Calculated properties

formula & symmetry & case & theory & remark & calculated E_g [eV] & observed \\
\hline
hexagonal W3TaS8 & P-6m2 & on the lattice of TaW3Se8 & N12 & - & 0.00 & - \\
monoclinic SnGe4Si7 & Cm & -3% biaxial strain in the (010) plane, other dimensions held & DFT-PBEsol & - & 0.00 & - \\
Hg2Mg2SeTe3 & P3m1 & - & hybrid DFT (HSE06) & - & 0.53 & - \\
trigonal PdCr2Te6 & P-31m & +1% uniaxial strain along [11-20] & HSE12s & - & 0.00 & - \\
cubic Ni4PdMn & F-43m & spins parallel & HISS & - & 0.00 & - \\
trigonal Ga2Au2CaSr & P-3m1 & -3% uniaxial strain along [0001] & hybrid DFT (HSE06) & - & 0.00 & - \\
hexagonal PuGe2 & P6/mmm & - & WC+SOC & not the ground state & 0.00 & - \\
trigonal Zn3Hg4MgSe8 & P3m1 & on the lattice of MgHg4Zn3S8 & GW (G₀W₀@r2SCAN) & - & 1.08 & - \\
trigonal AlGa5N3As3 & P3m1 & - & DFT (LDA) & - & 0.00 & - \\
monoclinic SiSe2 & P2_1/c & - & GW (G₀W₀@r2SCAN) & - & 3.84 & SiSe2 (phase not stated): band gap 2.4 eV \\
rhombohedral Al3Cu3Ru & R3m & +1% uniaxial strain along [11-20] & hybrid DFT (HSE06) & - & 0.00 & - \\
orthorhombic C3Si & Pmma & +3% biaxial strain in the (001) plane & WC & - & 0.55 & - \\
hexagonal Mg2SnF6 & P-62m & - & PBE0@PBE & - & 5.89 & - \\
hexagonal CuCN & P6mm & - & hybrid DFT (HSE06) & - & 3.07 & - \\
monoclinic Al3Te2Se2 & C2/m & +1.5% biaxial strain in the (100) plane, other dimensions held & r2SCAN+rVV10 & - & 0.00 & - \\
monoclinic Ta2BaSe2S4 & Cm & - & GW (G₀W₀@PBEsol) & - & 1.95 & - \\
ZrHf3N4 & Cmmm & - & DFT (LDA) & - & 0.00 & - \\
monoclinic C2H12Ga2N2 & P2_1/c & - & TM & - & 4.85 & - \\
Sc2AgCu2 & I4/mmm & - & r2SCAN+rVV10 & - & 0.00 & - \\
monoclinic Al2In3P3As2 & Cm & - & AM05 & - & 1.07 & - \\
trigonal SnGeS3 & P-31m & - & MS2 & - & 0.00 & SnGeS3 (monoclinic): band gap 2.23 eV \\
tetragonal Cu6HfSb & P4/mmm & on the lattice of HfNi6Sb & DFT-PBEsol & - & 0.00 & - \\
rhombohedral Bi3Be4Na & R-3m & - & hybrid DFT (HSE06) & - & 0.00 & - \\
hexagonal PF3 & P6_3mc & at 4 GPa & DFT (LDA) & - & 5.49 & - \\